{"formula": "2H-AlN", "case": "complex of a hafnium-for-aluminum substitution and a silicon-for-aluminum substitution (HfAl–SiAl), charge +1, spin 1/2, about C1 symmetry, nucleus: Al with 4 N at 1.88 to 1.91 Å, 5.33 Å from the atom with the most spin", "xc": "PBEsol on HSE06 geometries", "remark": "sensitive to the k-mesh", "²⁷Al C_Q [MHz]": 1.67, "spin density integrated over the atom's Voronoi cell [electrons]": 0.006}
{"formula": "θ-Al2O3", "case": "complex of a hafnium-for-aluminum substitution and a silicon-for-aluminum substitution (HfAl–SiAl), charge +1, spin 1/2, on the Al site with 4 O at a mean 1.77 Å and the Al site with 6 O at a mean 1.93 Å, about Cs symmetry, nucleus: Al with 4 O at 1.76 to 1.79 Å, 2.99 Å from the atom with the most spin, mean of 2 alike", "xc": "DD-PBE0 on HSE06 geometries", "remark": "this charge is never the stable one", "²⁷Al C_Q [MHz]": -4.86, "spin density integrated over the atom's Voronoi cell [electrons]": 0.086}